Computed values

Pm-3m ScPt(111) on P-3m1 La2O3(0001) | r²SCAN+rVV10 (remark: this method failed a lab check: work of separation) | work of separation per unit area 1.69 J/m²
I4/mcm CuAl2(101) on F-43m BeSe(110) | r²SCAN+rVV10 (remark: this method failed a lab check: work of separation) | work of separation per unit area 0.567 J/m²
Fm-3m Pt(111)/Pnma Ni2Si(001) stack | r²SCAN+rVV10 | work of separation per unit area 4.59 J/m² | closest atomic contact across the interface 2.31 Å | Φ(film) − Φ(substrate) 0.829 eV
I4/mmm In(110)/Fm-3m Li2Te(111) stack | r²SCAN+rVV10 (remark: this method failed a lab check: work of separation) | work of separation per unit area 0.378 J/m²
Fd-3m MgSc2S4(110)/F-43m InP(110) stack | r²SCAN+rVV10 | work of separation per unit area 0.676 J/m² | closest atomic contact across the interface 2.53 Å | potential step due to the interface dipole 0.0411 eV
P42/mnm SnO2(100)/Pnma LaScO3(001) stack, fit 2 | r²SCAN+rVV10 | work of separation per unit area 2.81 J/m² | closest atomic contact across the interface 2.02 Å | potential step due to the interface dipole 2.11 eV
P63/mmc Ru(10-11)/Fd-3m C(100) stack | r²SCAN+rVV10 (remark: this method failed a lab check: work of separation) | work of separation per unit area 4.93 J/m²
P63/mmc Zr(0001)/P63/mmc Ru(0001) stack | r²SCAN+rVV10 | work of separation per unit area 5.21 J/m² | closest atomic contact across the interface 2.56 Å | Φ(film) − Φ(substrate) -0.796 eV
P63/m Ca5P3O12F(0001)/P63/mmc MoS2(0001) stack | r²SCAN+rVV10 | work of separation per unit area 0.295 J/m² | closest atomic contact across the interface 2.90 Å | potential step due to the interface dipole -0.118 eV
Im-3m Na(110) on Im-3m Nb(110), fit 3 | r²SCAN+rVV10 | work of separation per unit area 1.28 J/m² | closest atomic contact across the interface 3.04 Å | Φ(film) − Φ(substrate) -1.77 eV
Fdd2 PdF4(010)/P63mc ZnO(10-10) stack | r²SCAN+rVV10 | work of separation per unit area 1.37 J/m² | closest atomic contact across the interface 1.95 Å | potential step due to the interface dipole 4.28 eV
Fm-3m K2Te(110) on I-42d CuGaS2(101) | r²SCAN+rVV10 | work of separation per unit area 0.684 J/m² | closest atomic contact across the interface 2.63 Å | potential step due to the interface dipole -2.54 eV